Within r2SCAN+rVV10, CO₂ adsorbed on H-terminated Ge(100)-(2×1) with one H per dimer atom (coverage 0.78 per nm², intact) is found to have a minimum non-bonding separation of adsorbate O from surface Ge of 3.46 Å and a largest change in d(C–O) from the free to the adsorbed molecule of 0.002 Å.